Calculated properties

4-layer GaS with AbbA CaaC AccA CbbC stacking (site order: bottom to top, uppercase = anion) was studied in rev-vdW-DF2 with spin-orbit coupling (remark: not checked against measurements), where its CBM weight on layer 1 from the bottom equals 19 %, its CBM weight on layer 2 from the bottom equals 31 %, its CBM weight on layer 3 from the bottom equals 31 % and its CBM weight on layer 4 from the bottom equals 19 %.